Q: What does DFT-r2SCAN give for a neutral Al vacancy (next to 4 Al and 8 Mn) in Mn2AgAl3 (space group P4/mmm) (24-atom cell)?
A: The avg. 1NN radial relaxation around the defect (+ outward, − inward) is -0.026 Å and the maximum change in position of a host atom is 0.045 Å.

Q: What does DFT-r2SCAN give for Ru4Ni3 (space group C2/m)?
A: The E_form is 0.11 eV/atom.

Task: estimate the AK13 result for neutral As_{In} (next to 2 As and 2 Sb) in In2Al5AsSb6 (space group Imm2) (28-atom cell).
Answer: theoretical widest band gap in the vicinity of the Fermi level 0.606 eV and theoretical occupied-unoccupied gap 0.606 eV

Q: What does DFT-PBEsol give for neutral V_{Ge} (site 1 of 3) in ordered Si0.5Ge0.5 (space group P63mc) (36-atom cell) (remark: doubtful: the moment doesn't fit the electron count, so bands are partly filled on this k-mesh)?
A: The net spin magnetic moment per cell is 0.667 μ_B and the largest on-site spin moment is 0.100 μ_B.

Q: What does DFT-HSE06 give for YLuCu4O8 (space group I-4)?
A: The total magnetic moment per atom is 0.14 μ_B/atom.

Q: What does DFT-PBEsol give for the LaIr(10-10) surface (space group P63/mmc) (11.5 Å film)?
A: The D(E) averaged from about 0.2 eV below to about 0.2 eV above E_F is 0.526 states/eV per atom.

Task: estimate the TM result for Ge7SbSSe6Te (space group P1) (far pair) (remark: doubtful: it includes the strain energy of another functional's geometry).
Answer: pair interaction energy E_int (negative values indicate attraction) -0.094 eV

Q: What does DFT-HSE06 give for Ni2AuGa (space group P4/mmm) (remark: doubtful: the average over energy may be far from the value at the Fermi level itself, and can even change the other way)?
A: The D(E) averaged from about 0.4 eV below to about 0.4 eV above E_F is 0.290 states/eV per atom.

Task: estimate the PET-OMat-S (machine-learned potential) result for the InGa3Al2As6(100) surface (space group C2) (6.1 Å film).
Answer: γ_surf 0.64 J/m²

Q: What does TM give for RbK2Ag3C6 (space group C2/m)?
A: The effective mass of electrons is 0.60 m₀.

Q: What does HSE03 give for Ti3Ru (space group P4/mmm)?
A: The D(E) averaged from about 0.2 eV below to about 0.2 eV above E_F is 0.949 states/eV per atom and the average Fermi velocity is 3.274 10⁵ m/s.

Q: What does PET-OMat-S (machine-learned potential) give for neutral V_{Ru} in Y2RuPt3Ga4 (space group P-4m2) (40-atom cell, from the pure elements)?
A: The energy of formation is 0.39 eV.

Task: estimate the DFT-PBEsol result for Ge_{Si} in LSO (space group P21/c) (1 in 4).
Answer: energy of substitution 3.54 eV

Q: What does r2SCAN+D3(BJ)-ATM give for ScCu2O4 (space group C2/c) (remark: doubtful: the cells may differ in a second way, such as a distortion that only some of them made, so their differences needn't come from the stated change)?
A: The D(E) averaged from about 0.4 eV below to about 0.4 eV above E_F is 0.254 states/eV per atom.

Q: What does DFT-r2SCAN give for P_{Se} (site 3 of 3) in Pb4SnS2Se3 (space group R3m) (1 in 12) (remark: doubtful)?
A: The energy of substitution is 1.53 eV.

Task: estimate the DFT-PBEsol result for neutral V_{Al} (site 1 of 2) in ordered Al2Zr0.5Ti0.5O5 (space group Amm2) (48-atom cell).
Answer: theoretical occupied-unoccupied gap 0.224 eV

Task: estimate the DFT-HSE06 result for neutral As_{Nb} in Nb4CoAs (space group P4/mcc) (24-atom cell).
Answer: D(E) averaged from about 0.4 eV below to about 0.4 eV above E_F 0.522 states/eV per atom

Q: What does r2SCAN+rVV10 give for Fe_{Ti} in SrTiSi2O7 (space group Cmcm) (1 in 4)?
A: The net spin magnetic moment per cell is 4 μ_B and the largest on-site spin moment is 2.977 μ_B.

Q: What does HSEsol give for the (100) surface of YWN3 (space group Ama2) (7.5 Å film)?
A: The electron affinity χ is 2.11 eV.

Q: What does DFT-HSE06 give for neutral V_{S} (site 3 of 4) in HgZn2S3 (space group Pmm2) (48-atom cell, from the pure elements) (remark: doubtful: it includes the strain energy of another functional's geometry)?
A: The energy of formation is 1.93 eV.

Task: estimate the DFT-PBEsol result for the Ir4Zn5(110) surface (space group I4/mmm) (16.9 Å film).
Answer: D(E) averaged from about 0.2 eV below to about 0.2 eV above E_F 0.760 states/eV per atom

Task: estimate the DFT-r2SCAN result for TiMn2Pt (space group P4/mmm).
Answer: D(E) averaged from about 0.4 eV below to about 0.4 eV above E_F 0.913 states/eV per atom and largest on-site spin moment 3.778 μ_B

Task: estimate the DD-RSH-CAM result for neutral V_{O} in hafnium germanate (space group I41/amd) (36-atom cell).
Answer: theoretical widest band gap in the vicinity of the Fermi level 5.263 eV and theoretical occupied-unoccupied gap 5.263 eV

Q: What does r2SCAN+D3(BJ) give for In_{Cu} in CuTi2Te4 (space group I41/amd) (1 in 4) (remark: doubtful: it includes the strain energy of another functional's geometry)?
A: The energy of substitution is 0.00 eV.